- MgGeAs2 [Pna21]: PET-MAD-S 1.6 (machine-learned potential) atomic volume 25 Å³ per atom